DFT results

Crystal; Space group; Theory; Remark; Surface formation energy [J/m^2]
Hf7IrO16(110) surface; P1, triclinic; r2SCAN meta-GGA; may be polar; 1.6
VFe4Co(210) surface; P4/mmm, tetragonal; r2SCAN meta-GGA; -; 2.8
AuScW2O8(111) surface; P2/c, monoclinic; r2SCAN meta-GGA; -; 0.4
RbGa3(001) surface; I-4m2, tetragonal; r2SCAN+rVV10; may be polar; 0.8